Calculated properties

[r2SCAN+rVV10] Na2SrSe2 (space group P-3m1, trigonal): E_form = -1.69 eV/atom
[G₀W₀@r2SCAN (with r2SCAN's spin-orbit coupling added)] LiSbSe2 (space group R-3m, rhombohedral): computed min. direct gap (G0W0, incl. SOC) = 1.11 eV, computed minimum direct gap minus fundamental gap from G0W0 with spin-orbit coupling = 0.03 eV